DFT results

DFT-LDA run on half-Heusler CoNbSb (F-43m), +2.4% biaxial strain parallel to (001) finished: mean Fermi velocity = 2.034 10⁵ m/s, energy relative to the unstrained cell = 18.98 meV/atom, mean in-plane stress, positive in tension = 7.211 GPa
GGA-PBEsol run on Pb5SiC2 (P3m1), -0.75% biaxial strain parallel to (0001) finished: strain normal to the (0001) plane = 0.736 %
HSE06@PBE run on CdZnSnO4 (Imma), -4.5% uniaxial strain along [100] finished: theoretical smallest direct gap = 2.086 eV
rVV10 run on YCl (P-3m1) finished: lowest optical phonon at the zone centre (negative if imaginary) = 36.46 cm⁻¹